Within transition-state theory on HSE06-D3(BJ)//r2SCAN+rVV10 with a ωB97M-V cluster correction, the reaction O-H* + GeCl4 → O-GeCl3* + HCl (first ligand exchange) on α-cristobalite SiO2(101) with a single-silanol density of 4.9 nm⁻² (simulation box cross-sectional area: 1.63 nm2) (remark: r2SCAN+rVV10 missed its lab check on barriers; a higher saddle may lie on the way) is found to have a log10 of the pseudo-first-order rate constant (s⁻¹) for reaction of a free site with the gas at 1 Torr and 100 °C of -4.5, a log10 of the pseudo-first-order rate constant (s⁻¹) for reaction of a free site with the gas at 1 Torr and 200 °C of -3.4, a log10 of the pseudo-first-order rate constant (s⁻¹) for reaction of a free site with the gas at 1 Torr and 300 °C of -2.7, a log10 of the pseudo-first-order rate constant (s⁻¹) for reaction of a free site with the gas at 1 Torr and 400 °C of -2.2, a lg(k/s⁻¹) for passage over the barrier from the adsorbed state at 100 °C of 0.6 and a lg(k/s⁻¹) for passage over the barrier from the adsorbed state at 200 °C of 2.9. the elementary step CCCC* → CCC* + C* on NiSi(111) with mixed Ni/Si termination was studied in RPBE//rev-vdW-DF2 (remark: the saddle has no imaginary mode on a rigid slab; the surface itself rearranges; the barrier may be too low, as DFT didn't follow the whole path; the barrier may be far too high, as the path may not begin at the reactant's lowest pose), where its barrier height from the adsorbed reactant to the transition state equals 1.77 eV. an isolated neutral Sc–Ga atom pair (lowest state found, head-on (180° c.m. scattering), c.m. energies) was studied in scalar-relativistic ωB97M-V (remark: not checked against measurements), where its minimum internuclear distance at a collision energy of 1000 eV equals 0.523 Å and its minimum internuclear distance at a collision energy of 3000 eV equals 0.3585 Å. Within ωB97M-V//ωB97X-D3(BJ), e + CH2I → I + CH2+ + 2e (dissociative ionization, gas phase) (remark: not checked against measurements) is found to have an Eth (thermochemical, 0 K) of 13.01 eV. CCCHCCF adsorbed on Al-terminated θ-CuAl2(001) was studied in rev-vdW-DF2, where its Bader net charge Q_ads equals -3.10 e, its work function change upon adsorption at one adsorbate per 1.46 nm² equals 0.25 eV and its highest harmonic wavenumber of the adsorbate equals 3061 cm-1. the gas-phase dissociative ionization e⁻ + Ti(OMe)3 → Ti(OMe)2 + OCH3⁺ (rearranged) + 2 e⁻ was studied in PBE0-D3(BJ)//ωB97X-D3(BJ) (remark: not checked against measurements), where its Eth (thermochemical, 0 K) equals 11.81 eV. An N atom (bonded to 2 C and Zr, and to Zn of the surface) of intact adsorbed Zr(NMe2)4 on bare amorphous InGaZnO4 (coverage 0.86 per nm²) was studied in PBEsol ΔSCF on r2SCAN+rVV10 geometries (remark: its lab check passed, but had no case like this; one small patch, and a learned potential made the glass; partly dissociated, with a bond stretched by over 18%), where its N 1s BE (vs. E_vac of the adsorbate-free surface, one-point calibration to experiment) equals 404.45 eV. two-step (AB) thermal ALD of Mo on single-crystal Mo(110), A = MoO2Cl2, B = NH3 (doses: 10 Pa for 2 s then 100 Pa for 10 s, with 5 s purges) was studied in a mean-field microkinetic model on rev-vdW-DF2 (worse than guessing on published processes) (remark: this model missed its lab check; saturation is unsure, as dense layers rebuild the surface; no growth of Mo, with solid MoN favoured; that may be false, as this functional puts deposition too far uphill; not yet steady), where its net areal density of Mo atoms added per cycle at 100 °C equals 0.00 atoms/nm². Within r2SCAN-D4//ωB97X-D3(BJ), the gas-phase dissociative ionization e⁻ + Ni(CO)2(SMe2) → Ni(CO)(SMe2)⁺ + CO + 2 e⁻ (remark: not checked against measurements; the double hybrid and the other functionals disagree) is found to have an Eth (thermochemical, 0 K) of 8.77 eV. the dissociative (e,2e) reaction of gas-phase ClNO2 leading to neutral NO2 and the Cl⁺ ion was studied in CCSD(T)//ωB97X-D3(BJ) (remark: not checked against measurements), where its Eth (thermochemical, 0 K) equals 14.30 eV. A C atom (in C2HF3O2; bonded to 3 F and C) of reacted CF3COOH (inserted into a surface Si-Si bond) on Si(100)-(2×1), with one H on each dimer atom (coverage 0.85 per nm²) was studied in HSE06 ΔSCF on r2SCAN+rVV10 geometries (remark: not checked against measurements; other products may be lower; less sure, as electrons probably drifted into a level that the hole pulls down), where its ΔEB(C 1s) relative to C coordinated by 3 F and one C in CF3COOH gas equals -2.38 eV. Within PW6B95-D3(BJ)//ωB97X-D3(BJ), the O-atom transfer MoOF4(g) + CO(g) → MoF4(g) + CO2(g) (remark: the same calculation in ωB97M-V missed its lab check on activation energies; spin-contaminated; part of the path wasn't followed, so the barrier may be higher) is found to have a 298 K enthalpy of the transition structure on the singlet PES relative to infinitely separated reactants of 177.2 kJ mol⁻¹.